Calculated properties

Crystal & Space group & Case & Method & Remark & Isotropic ¹⁷⁷Hf hyperfine coupling a [MHz] & Axial ¹⁷⁷Hf hyperfine coupling b (A∥ = a + 2b) [MHz] \\
\hline
monoclinic hafnium oxide & P21/c, no. 14 & B-for-Hf substitution, charge 0, spin 1/2, about C1 symmetry, nucleus: Hf with 7 O at 2.03 to 2.23 Å, 2.23 Å from the atom with the most spin & r2SCAN on HSE06 geometries & the isotropic part lacks core polarization & -11.1 & -0.68 \\